| Formula | Space group | Case | Theory | Result |
|---|---|---|---|---|
| Ge2As2Te5 | P-3m1, No. 164 | +2% (0001) biaxial strain, out-of-plane dimension fixed | HSE06@PBE | computed smallest direct gap 0.636 eV |
| Hf3Ge2 | P4/mbm, No. 127 | - | WC | density of states within about 0.2 eV of the Fermi level 0.697 states/eV per atom |